Crystal; Symmetry; Case; Theory; VBM depth below vacuum [eV]
As1 Cu1 In2 Se2(1 0 0) surface; I4̄m2, no. 119; t_film = 4.2 Å; GAM; 4.7